DFT results

Task: estimate the MVS result for Mo2Ta (I4/mmm).
Answer: D(E) averaged from about 0.4 eV below to about 0.4 eV above E_F 0.444 states/eV per atom

Task: estimate the r2SCAN+SOC result for LiLaAu2Zn2 (C2/m).
Answer: D(E) averaged from about 0.4 eV below to about 0.4 eV above E_F 0.497 states/eV per atom